Crystal & Space group & Theory & Bulk elastic modulus [GPa] \\
\hline
InAlGa2AsPSb2 & #8 & SevenNet-l3i5 (machine-learned potential) & 51 \\
ordered Sr0.75Ca0.25Se & #221 & GGA-PBEsol & 47 \\
MgCdZn2O4 & #156 & DFT-LDA & 138 \\
WMoC & #156 & PET-MAD-S 1.6 (machine-learned potential) & 289 \\
ordered Ba0.75Sr0.25Si2 & #155 & PET-MAD-S 1.6 (machine-learned potential) & 54 \\
SeS & #123 & DFT-LDA & 93 \\
Zn6Te3S2Se & #115 & PET-OMAD-S (machine-learned potential) & 58 \\
Zr4CuHg & #123 & GGA-PBE & 101 \\
In2Ga3AsN4 & P1 & GGA-PBEsol & 133 \\
YGaAlN3 & #9 & GGA-PBE & 155 \\
Ca2CdC3N6 & #12 & MACE-MPA-0 (machine-learned potential) & 75 \\
LaLuAl2O6 & #146 & SevenNet-l3i5 (machine-learned potential) & 164 \\